Calculated properties

compound  symmetry  case  theory  remark  result
C on Si's site near the interface of SiO2 on Si(001) (model 3)  -  d = 1.4 Å from interface 2 into a-SiO$_2$, local coordination 4 × O  DFT-r2SCAN  one site in one model; one charge is only metastable; the same calculation in HSE06 missed its lab check  E$_t$ − E$_v$ (0/-1), Si 2.01 eV
GaInO$_4$Zn  P2/m  hafnium–lithium defect pair (HfIn–LiZn), Ga and Zn ordered in rows, charge +1, spin 1/2, on the In site with 6 O at a mean 2.19 Å, about C1 symmetry, nucleus: Li with 5 O at 1.93 to 2.23 Å, part of the defect, 2.14 Å from the atom with the most spin  r²SCAN on HSE06 geometries  -  isotropic hyperfine constant a(⁷Li) -1.83 MHz; ⁷Li dipolar hyperfine coupling T (A∥ = a$_{iso}$ + 2T) 1.57 MHz; quadrupole coupling constant χ(⁷Li) -0.11 MHz; local spin population from Voronoi analysis -0.004 electrons